Calculated properties

| Crystal | System | Method | Remark | Result |
|---|---|---|---|---|
| aqueous-phase conversion of [Pb(C2HO4)(H2O)2]⁺ to [Pb(C2O4)(H2O)2] with release of H⁺ | ligand, in any protonation state: oxalate | ωB97M-V/C-PCM//B3LYP-D4 with no outer waters and a literature proton hydration energy | the same calculation in ωB97M-V/SMD missed its lab check | pKa at 25 °C -4.0 |
| conversion of aqueous [Cd(C2H7NO)(H2O)4]²⁺ and H2O into [Cd(C2H7NO)(OH)(H2O)4]⁺ and H⁺ | ligand, in any protonation state: ethanolamine | ωB97M-V/SMD//B3LYP-D4 with 12 explicit outer waters | this method missed its lab check; the method's mean absolute error on like measurements is 1.6 log units | pKa at 25 °C 10.0; standard Gibbs energy of reaction at 25 °C 57.3 kJ/mol |
| aqueous dissociation ([Zr(C2O4)(H2O)6]^2+ = [Zr(C2O4)(OH)(H2O)4]^+ + H2O + H^+) | ligand, in any protonation state: oxalate | ωB97M-V/SMD//B3LYP-D4 with 12 explicit outer waters plus a DLPNO-CCSD(T) correction found without them | the same calculation in ωB97M-V/SMD missed its lab check; the method's mean absolute error on like measurements is 1.9 log units | pKa at 25 °C -0.4 |
| loss of H⁺ from [Cr(C5H7O2)(H2O)4]²⁺ to form [Cr(C5H7O2)(OH)(H2O)3]⁺ in aqueous solution | ligand, in any protonation state: acetylacetonate | LC-ωPBE-D3(BJ)/SMD//B3LYP-D4 with no outer waters and a literature proton hydration energy | the same calculation in ωB97M-V/SMD missed its lab check; the method's mean absolute error on like measurements is 4.1 log units | pKa at 25 °C 2.0 |